Computed values

Within r2SCAN meta-GGA, zinc-blende Sn$_{0.5}$Ge$_{0.5}$ is found to have a volume per atom of 28.8 Å³ per atom.